DFT results

[RPBE] Ca migration along the Σ5 (210)[001] symmetric tilt grain boundary in fcc Rh (remark: the same calculation in r2SCAN missed its lab check): migration barrier of the pair of substitutional Ca and a vacancy on Rh sites (along [001]) = 2.64 eV, migration barrier of the pair of substitutional Ca and a vacancy on Rh sites (along [1-20]) = 3.01 eV